We ran GLLB-SC on MgHgS2 (R3m) and found that its mean electron effective mass is 0.16 m_e.

When CGe3NbSi3 (R3m, rhombohedral) is calculated with PET-OMat-S (machine-learned potential), the bulk modulus is 79 GPa.

When sodium bismuth fluoride (R-3m, rhombohedral) is calculated with PBE, the calculated smallest direct gap is 4.471 eV.

When SrCaZr2O6 (P4/mmm) is calculated with r²SCAN (remark: doubtful), the formation energy is -3.47 eV/atom.